Simulation summary

We ran DFT-LDA on a 5-layer stack of WSe2 in AbA CaC AbA CaC AcA stacking (registry given bottom first, anions in caps) (remark: not checked against measurements) and found that its distance between neighboring atomic planes at the interface of layers 1 and 2 from the bottom is 3.083 Å, its distance between neighboring atomic planes at the interface of layers 2 and 3 from the bottom is 3.089 Å, its distance between neighboring atomic planes at the interface of layers 3 and 4 from the bottom is 3.089 Å and its distance between neighboring atomic planes at the interface of layers 4 and 5 from the bottom is 3.065 Å.
We ran optB86b-vdW on a 5-layer stack of WS2 in AbA BcB CbC BcB CbC stacking (sites lettered from the bottom, anions in capitals) (remark: not checked against measurements) and found that its distance between neighboring atomic planes at the interface of layers 1 and 2 from the bottom is 3.066 Å, its distance between neighboring atomic planes at the interface of layers 2 and 3 from the bottom is 3.074 Å, its distance between neighboring atomic planes at the interface of layers 3 and 4 from the bottom is 3.075 Å and its distance between neighboring atomic planes at the interface of layers 4 and 5 from the bottom is 3.076 Å.